| Formula | Space group | observed | Theory | Remark | Formation energy from the elements [eV atom⁻¹] |
|---|---|---|---|---|---|
| CsCl-type LaBi | - | LaBi (NaCl type, Fm-3m): formation enthalpy -53 kcal/mol, or -1.15 eV/atom | RPA@r²SCAN | - | -0.9 |
| RhCu11 | C2/m | - | PET-OMat-S (machine-learned potential) | - | 0.0 |
| MgMoSe4 | P2/c | - | r2SCAN | - | -0.6 |
| CaGaSbS | R3m | - | PBEsol | - | -0.9 |
| Rh8Cu | I4/mmm | - | HSE06 | - | 0.1 |
| Ca2Ag | P-62m | - | HSE06 | doubtful: it includes the strain energy of another functional's geometry | -0.2 |
| Ba3NaTa4Ir4 | I4mm | - | r2SCAN | - | -0.3 |
| TaCr2B4 | Immm | - | PBEsol | - | -0.6 |
| Sc4BiTe2Se | I4/mmm | - | PBEsol | - | -1.1 |
| V2CoGa | Immm | - | RPA@r²SCAN | - | -0.2 |
| Mn7Al2 | P-3m1 | - | PET-OMat-S (machine-learned potential) | - | -0.2 |
| AuI | Cmcm | AuI (P42/ncm): formation enthalpy 0 eV/atom (298 K) | RPA@r²SCAN | - | -0.1 |